Computed values

Q: What does GW (G0W0 from r²SCAN) give for tetragonal NaMgSb (P4/nmm)?
A: The computed widest gap near the Fermi level is 1.781 eV and the computed gap between filled and empty levels is 1.781 eV.

Task: estimate the r2SCAN result for orthorhombic ordered Cd₀.₇₅Zn₀.₂₅S₀.₇₅Se₀.₂₅ (Amm2).
Answer: computed widest gap near the Fermi level 1.274 eV and computed gap between filled and empty levels 1.274 eV

Q: What does HSE06 give for rhombohedral Ag₃VS₃Se (R3m)?
A: The computed widest gap near the Fermi level is 1.669 eV and the computed gap between filled and empty levels is 1.669 eV.

Task: estimate the HSE06 result for gallium at the cadmium position (next to 1 S, 2 Se and 1 Te) in triclinic ordered CdS₀.₂Se₀.₂Te₀.₆ (P1) (on 1 of 15 sublattice sites).
Answer: computed widest gap near the Fermi level 0.796 eV and computed gap between filled and empty levels 0.000 eV